{"compound": "(001) Sr2TaO4 surface", "space_group": "I4/mmm, no. 139", "method": "RPBE", "H adsorption energy (RPBE) [eV]": -0.49}
{"compound": "(211) Mg4NiRh6As6 surface", "space_group": "Im-3m, no. 229", "method": "RPBE", "H adsorption energy (RPBE) [eV]": -0.35, "RPBE E_ad(CH3) [eV]": 0.98, "RPBE adsorption energy of H relative to that of CH3 [eV]": -1.33}
{"compound": "(0001) Ni3Cu2 surface", "space_group": "R-3m, no. 166", "method": "RPBE", "H adsorption energy (RPBE) [eV]": -0.11, "RPBE E_ad(OH) [eV]": 0.48, "RPBE adsorption energy of H relative to that of OH [eV]": -0.59}
{"compound": "(001) Zr2WCd2 surface", "space_group": "I4/mmm, no. 139", "system": "slab: large", "method": "RPBE", "H adsorption energy (RPBE) [eV]": 0.00, "N adsorption energy (RPBE) [eV]": 0.20, "hydrogen adsorption energy minus nitrogen adsorption energy calculated with the RPBE functional [eV]": -0.21}
{"compound": "ErAuSn", "space_group": "P63mc", "system": "(10-12) surface", "method": "RPBE", "H adsorption energy (RPBE) [eV]": -0.32, "S adsorption energy (RPBE) [eV]": -2.25, "hydrogen adsorption energy minus sulfur adsorption energy calculated with the RPBE functional [eV]": 1.93}
{"compound": "Pt3Te8", "space_group": "R-3", "method": "RPBE", "remark": "relaxed again to a volume 8% larger than its try's", "H adsorption energy (RPBE) [eV]": 0.02}
{"compound": "(010) MoAlB MAB phase surface", "system": "slab: large", "method": "RPBE", "H adsorption energy (RPBE) [eV]": -0.61}
{"compound": "(001) RhPt3Sb4 surface", "space_group": "P2/m, no. 10", "system": "slab: large", "method": "RPBE", "H adsorption energy (RPBE) [eV]": -0.05, "S adsorption energy (RPBE) [eV]": 0.12, "hydrogen adsorption energy minus sulfur adsorption energy calculated with the RPBE functional [eV]": -0.16}
{"compound": "KMo4S8", "space_group": "P-1", "system": "(001) surface, slab: large", "method": "RPBE", "H adsorption energy (RPBE) [eV]": 0.12, "RPBE E_ad(OH) [eV]": 1.27, "RPBE adsorption energy of H relative to that of OH [eV]": -1.15}
{"compound": "Li2NiZnSb2", "space_group": "F-43m", "method": "RPBE", "remark": "−0.58 eV and −0.17 eV on other faces", "H adsorption energy (RPBE) [eV]": -0.44}
{"compound": "NbGaSi", "space_group": "Cmcm, no. 63", "method": "RPBE", "remark": "−0.18 eV and −0.21 eV on other faces", "H adsorption energy (RPBE) [eV]": 0.08}
{"compound": "(100) Re17OsGeAs41 surface", "space_group": "Cm, no. 8", "method": "RPBE", "H adsorption energy (RPBE) [eV]": -0.30}
{"compound": "(100) Li2WReN4 surface", "space_group": "Pmma, no. 51", "system": "slab: large", "method": "RPBE", "H adsorption energy (RPBE) [eV]": -1.20}
{"compound": "(111) Fe7Ni16B6 surface", "space_group": "F-43m, no. 216", "method": "RPBE", "H adsorption energy (RPBE) [eV]": -0.57, "RPBE E_ad(OH) [eV]": -0.02, "RPBE adsorption energy of H relative to that of OH [eV]": -0.55}
{"compound": "(0001) CsPd6S2 surface", "space_group": "P-3, no. 147", "method": "RPBE", "H adsorption energy (RPBE) [eV]": -0.03}
{"compound": "(0001) NiIrPt surface", "space_group": "P-3m1, no. 164", "system": "slab: large", "method": "RPBE", "H adsorption energy (RPBE) [eV]": -0.08, "RPBE E_ad(OOH) [eV]": 4.35, "RPBE adsorption energy of H relative to that of OOH [eV]": -4.44}
{"compound": "(021) ThNiH3 surface", "space_group": "Cmcm, no. 63", "method": "RPBE", "H adsorption energy (RPBE) [eV]": -0.64}
{"compound": "CrB-type YGe", "space_group": "Cmcm", "system": "(010) surface, slab: large", "method": "RPBE", "H adsorption energy (RPBE) [eV]": -0.36}
{"compound": "(112) Fe3Co4Ge surface", "space_group": "P4/mmm, no. 123", "system": "slab: large", "method": "RPBE", "H adsorption energy (RPBE) [eV]": -0.55, "N adsorption energy (RPBE) [eV]": -0.37, "hydrogen adsorption energy minus nitrogen adsorption energy calculated with the RPBE functional [eV]": -0.18}
{"compound": "Ga38As33", "space_group": "P31m", "system": "(10-10) surface", "method": "RPBE", "remark": "relaxed again to a volume 9% larger than its try's", "H adsorption energy (RPBE) [eV]": -0.12}
{"compound": "(010) Ta3Co3GaSn2 surface", "space_group": "Imm2, no. 44", "system": "slab: large", "method": "RPBE", "H adsorption energy (RPBE) [eV]": -0.80, "N adsorption energy (RPBE) [eV]": -1.35, "hydrogen adsorption energy minus nitrogen adsorption energy calculated with the RPBE functional [eV]": 0.55}
{"compound": "(001) YNi4P4 surface", "space_group": "P4/mmm, no. 123", "method": "RPBE", "H adsorption energy (RPBE) [eV]": -0.14}
{"compound": "(110) Ir3Cd2P surface", "space_group": "P4132, no. 213", "method": "RPBE", "H adsorption energy (RPBE) [eV]": -0.66}
{"compound": "(301) Pt8Al surface", "space_group": "I4/mmm, no. 139", "system": "slab: large", "method": "RPBE", "H adsorption energy (RPBE) [eV]": -0.35, "O adsorption energy (RPBE) [eV]": 0.82, "hydrogen adsorption energy minus oxygen adsorption energy calculated with the RPBE functional [eV]": -1.16}
{"compound": "(110) CrV2O4 surface", "space_group": "I41/amd, no. 141", "system": "slab: large", "method": "RPBE", "remark": "relaxed again to a c axis 11% longer than its try's", "H adsorption energy (RPBE) [eV]": 0.10}
{"compound": "(100) gamma-Nb4N3 surface", "space_group": "I4/mmm, no. 139", "method": "RPBE", "H adsorption energy (RPBE) [eV]": -0.47}
{"compound": "Zr2Ge3", "space_group": "Pmmn", "system": "(001) surface", "method": "RPBE", "H adsorption energy (RPBE) [eV]": 0.10, "RPBE E_ad(OH) [eV]": 0.33, "RPBE adsorption energy of H relative to that of OH [eV]": -0.23}
{"compound": "MnPd4Cd3", "space_group": "P21/m", "system": "(001) surface", "method": "RPBE", "H adsorption energy (RPBE) [eV]": -0.01}
{"compound": "(10-11) ordered CoSb1.5As1.5 surface", "space_group": "R-3, no. 148", "method": "RPBE", "H adsorption energy (RPBE) [eV]": -0.01}
{"compound": "Ca2Ni3", "space_group": "P-3m1", "system": "(0001) surface, slab: large", "method": "RPBE", "H adsorption energy (RPBE) [eV]": -0.46, "RPBE E_ad(CO) [eV]": -1.01, "RPBE adsorption energy of H relative to that of CO [eV]": 0.55}
{"compound": "(113) VAlGe surface", "space_group": "Fdd2, no. 43", "method": "RPBE", "H adsorption energy (RPBE) [eV]": -0.53}
{"compound": "(11-1) α-OsP4 surface", "method": "RPBE", "H adsorption energy (RPBE) [eV]": -0.28}